Computed values

When RbAlBiH [R3m] is calculated with TASK (remark: doubtful), the hole eff. mass (directional harmonic avg.) is 0.203 m_0.

When Cu2SiSe3 [P2_1/c] ((001) biaxial strain, ε_∥ = +1.5%, ε_⊥ = 0) is calculated with PBEsol, the hole eff. mass (directional harmonic avg.) is 1.159 m_0, the E_strained − E_unstrained is 3.220 meV atom⁻¹ and the mean in-plane stress (negative in compression) is 1.703 GPa.

When C16H8N2 [P-1] (at a pressure of 3 GPa) is calculated with rVV10, the hole eff. mass (directional harmonic avg.) is 1.874 m_0.

When C6H8Cl2N2Ni [P2/c] is calculated with HSE12s+SOC (remark: doubtful), the hole eff. mass (directional harmonic avg.) is 7.004 m_0.

When Ba2Cu2STeF2 [P4mm] is calculated with r2SCAN, the hole eff. mass (directional harmonic avg.) is 0.697 m_0.

When CO2 [P4_2/mnm] (at a pressure of 1.5 GPa) is calculated with r2SCAN+D3(BJ) (remark: doubtful: two programs disagree under rVV10), the hole eff. mass (directional harmonic avg.) is 2.601 m_0.

When MgPb4SSe4 [I4/m] (at a pressure of 3 GPa) is calculated with AM05, the hole eff. mass (directional harmonic avg.) is 0.183 m_0.

When ZrSnSi2O8 [I-4] is calculated with PBEsol (remark: doubtful), the hole eff. mass (directional harmonic avg.) is 1.524 m_0.

When HfO2 [Pa-3] (cell parameters taken from PtO2) is calculated with PBEsol, the hole eff. mass (directional harmonic avg.) is 0.906 m_0 and the median photon energy of the optical transitions is 8.909 eV.

When HgZn6Te7 [I-4m2] is calculated with r2SCAN, the hole eff. mass (directional harmonic avg.) is 0.228 m_0.

We ran PBEsol on langasite-type La3Ga5SnO14 (-3% biaxial strain parallel to (0001)) (remark: doubtful) and found that its hole eff. mass (directional harmonic avg.) is 3.914 m_0.

When C6H4ClNO [P21] (+2% biaxial strain in the (100) plane, other dimensions held) is calculated with mTASK (remark: doubtful), the hole eff. mass (directional harmonic avg.) is 4.575 m_0.

We ran PBEsol+D3 on Ga2AlSb3 [Cm] (remark: doubtful: the gap is so narrow that the bands may be inverted) and found that its hole eff. mass (directional harmonic avg.) is 0.051 m_0.

When C18H24N2O4 [P-1] (at 1 GPa) is calculated with LDA (remark: doubtful), the hole eff. mass (directional harmonic avg.) is 1.495 m_0.

We ran WC on BeO [P4_2/mnm] (+3% biaxial strain parallel to (100)) and found that its hole eff. mass (directional harmonic avg.) is 1.268 m_0, its median photon energy of the optical transitions is 13.22 eV, its E_strained − E_unstrained is 16.07 meV atom⁻¹ and its mean in-plane stress (negative in compression) is 11.50 GPa.

We ran TASK on LiScO2 [R-3m] and found that its hole eff. mass (directional harmonic avg.) is 1.245 m_0.

When La2AgAuO4 [P-1] (uniaxially strained by -1% along [010]) is calculated with PBEsol (remark: doubtful), the hole eff. mass (directional harmonic avg.) is 0.758 m_0.

When wurtzite CdSe [P63mc] (+4.5% shear strain between [11-20] and [0001]) is calculated with PBEsol+D3(BJ), the hole eff. mass (directional harmonic avg.) is 0.189 m_0, the E_strained − E_unstrained is 1.704 meV atom⁻¹ and the shearing stress (τ) is 0.455 GPa. Experimentally, unstrained CdSe (P63mc) has a hole mass of 0.6 m_e (density-of-states).

We ran r2SCAN on HfSn3O8 [C2/m] and found that its hole eff. mass (directional harmonic avg.) is 1.558 m_0.

When ordered ScAgTe1.75Se0.25 [R3m] is calculated with PBEsol (remark: doubtful), the hole eff. mass (directional harmonic avg.) is 0.440 m_0.

When C8H12S4 [P-1] (at 1 GPa) is calculated with LDA, the hole eff. mass (directional harmonic avg.) is 1.912 m_0.

We ran TASK on YCr2AlO6 [R3] (remark: doubtful) and found that its hole eff. mass (directional harmonic avg.) is 5.169 m_0.

We ran r2SCAN on Pb2Sc2O5 [C2/m] (remark: doubtful) and found that its hole eff. mass (directional harmonic avg.) is 1.432 m_0.

When C4Br4S3 [P-1] is calculated with r2SCAN+D3(BJ) (remark: doubtful), the hole eff. mass (directional harmonic avg.) is 2.896 m_0.

When Pb7S2SeTe4 [R3m] is calculated with r2SCAN, the hole eff. mass (directional harmonic avg.) is 0.185 m_0.

We ran LDA on Pb4GeS5 [I4] and found that its hole eff. mass (directional harmonic avg.) is 0.282 m_0.

When tetragonal Pb3O4 (-2% biaxial strain parallel to (100)) is calculated with PBEsol (remark: doubtful), the hole eff. mass (directional harmonic avg.) is 1.119 m_0.

When SiGe5N8 [Pm] (+3.6% shear strain between [001] and [010]) is calculated with HSE06 (remark: doubtful: two programs disagree under PBEsol), the hole eff. mass (directional harmonic avg.) is 7.736 m_0.

When NaFeAlH6 [P312] (+0.75% biaxial strain parallel to (0001)) is calculated with GLLB-SC (remark: doubtful), the hole eff. mass (directional harmonic avg.) is 6.843 m_0.

We ran PBEsol on RbGaHf2O6 [P4/mmm] (+4.5% biaxial strain parallel to (110)) (remark: doubtful) and found that its hole eff. mass (directional harmonic avg.) is 1.952 m_0.

When α-tetrathiafulvalene (C6H4S4) [P2_1/c] is calculated with optB88-vdW, the hole eff. mass (directional harmonic avg.) is 2.177 m_0.

We ran PBEsol on Sc3SbIn2F14 [Imm2] and found that its hole eff. mass (directional harmonic avg.) is 1.452 m_0.